Simulation summary

HSE06 on r2SCAN geometries run on amorphous In-Ga-Zn oxide (In:Ga:Zn = 3:1:2), O atom (bonded to 1 In, 1 Ga and 2 Zn; 3.71 Å from the defect) at interstitial H (charge -1; as a hydroxyl; nearest metals Ga at 2.4 Å, Ga at 2.5 Å, In at 2.6 Å, In at 2.7 Å and Zn at 3.2 Å) (remark: such values missed their lab check; a learned potential made the glass; it may ionize in a larger cell; metals trap two of the electrons, and in HSE06 such forms are almost never as stable as charge +1) finished: quadrupole coupling C_Q of ¹⁷O = -2.25 MHz
DFT-r2SCAN run on a-In–Ga–Zn–O with cation ratio In:Ga:Zn = 5:1:3, O atom (bonded to 1 In and 3 Zn; 3.05 Å from the defect) at an O vacancy holding one H (charge -1; as H on metal; the missing O was bonded to 2 In, 1 Ga and 1 Zn; nearest metals Ga at 1.8 Å, In at 2.1 Å, In at 2.2 Å, Zn at 2.2 Å and In at 3.5 Å) (remark: such values missed their lab check; a learned potential made the glass; it may ionize in a larger cell; metals trap two of the electrons, and in HSE06 such forms are almost never as stable as charge +1; the sign means little, as η is near 1) finished: quadrupole coupling C_Q of ¹⁷O = -2.23 MHz, field-gradient asymmetry η = 0.97
DFT-r2SCAN run on amorphous oxide of In and Ga in the atomic ratio 1:5, O atom (bonded to 1 In and 2 Ga; 3.25 Å from the defect) at interstitial H (charge +1; as a hydroxyl; nearest metals Ga at 2.3 Å, Ga at 2.5 Å, In at 2.8 Å, Ga at 2.8 Å and In at 3.3 Å) (remark: such values missed their lab check; a learned potential made the glass; includes a lasting rearrangement of the glass) finished: quadrupole coupling C_Q of ¹⁷O = 4.38 MHz, field-gradient asymmetry η = 0.54
r2SCAN with semicore states run on amorphous Ga-Zn oxide (Ga:Zn = 2:1), O atom (bonded to 3 Ga at 1.83 to 1.99 Å), defect-free, quenched sample 4 (remark: such values missed their lab check; a learned potential made the glass) finished: quadrupole coupling C_Q of ¹⁷O = 5.59 MHz